First-principles data

Q: What does r2SCAN+rVV10 give for In2Bi [Immm, #71]?
A: The occupied Bi 6p band center relative to the Fermi level is -2.59 eV.

Task: estimate the r2SCAN result for manganese aluminum [P4/nmm, #129].
Answer: 3d-projected local density of states at the Fermi level per eV per manganese atom 0.51 and 3p-projected local density of states at the Fermi level per eV per aluminum atom 0.18

Q: What does r2SCAN give for Pd6AgAu5 [Cmmm, #65]?
A: The mean Bader effective charge Q_B of Pd is 0.07 e, the mean Bader effective charge Q_B of Ag is 0.19 e and the mean Bader effective charge Q_B of Au is -0.13 e.

Task: estimate the r2SCAN+rVV10 result for HgAsP [P-1, #2].
Answer: B_0 32 GPa

Q: What does r2SCAN+rVV10 give for CsAsS [C2/m, #12]?
A: The electron band mass is 0.36 m_e.

Task: estimate the r2SCAN result for Fe6Al5 [C2/m, #12].
Answer: Fe 3d orbital occupancy per atom 6.8, occupied Fe 3d band center relative to the Fermi level -2.68 eV, Al 3p orbital occupancy per atom 2.4 and occupied Al 3p band center relative to the Fermi level -3.83 eV

Q: What does r2SCAN give for Na2CeCu2Se4 [C2/m]?
A: The Ce 5d orbital occupancy per atom is 2.2, the Ce 4f orbital occupancy per atom is 1.1, the centre of gravity of the occupied Ce 4f states with respect to the top of the valence band is -1.21 eV, the Cu 3d orbital occupancy per atom is 9.7, the centre of gravity of the occupied Cu 3d states with respect to the top of the valence band is -2.19 eV and the Se 4p orbital occupancy per atom is 4.8.

Q: What does r2SCAN give for La2Au2Zn15 [R-3m, #166]?
A: The reflectance at 450 nm is 65 %, the reflectance at 550 nm is 66 %, the reflectance at 633 nm is 64 % and the reflectance at 650 nm is 64 %.